Simulation summary

- KCaSbI$_{6}$ in P312: r2SCAN+rVV10 electron eff. mass (ab plane) 1.5 m₀, electron effective mass along the c axis 0.77 m₀
- LiPaGeS4 in Imma: r2SCAN shifted to the HSE06 gap refractive index for 589 nm light polarised parallel to the a-axis 2.89, index of refraction along b at a wavelength of 589 nm 2.97, real part of the refractive index for E ∥ c at 589 nm 3.06